H on the clean (-111) surface of monoclinic ZrO2, 0.75 adsorbates per nm² / RPBE-D3//r2SCAN+rVV10 (remark: not checked against measurements; a self-trapped state could be lower; the gap nearly closes, so it's sensitive to the cell and method) / adsorption energy (negative if bound) -1.36 eV / adsorption energy (against half a free H2 molecule) 0.93 eV